DFT results

Formula & Case & Method & C_Q(¹⁷O) [MHz] & Spin-up minus spin-down electron count in the atom's Voronoi cell [electrons] \\
\hline
corundum (Al₂O₃) & Oᵢ–Oᵢ, charge +2, spin 1, about C1 symmetry, nucleus: O with 3 Al at 1.86 to 2.16 Å and 1 O at 2.07 Å, with the most spin & r2SCAN on HSE06 geometries & -8.60 & 0.591 \\